Computed values

* InMg₂Rh₃ [P3̄m1]: WC (remark: doubtful: it includes the strain energy of another functional's geometry) RhIn–RhMg mixing energy (Pm3̄m endmembers as reference) -80.55 meV per atom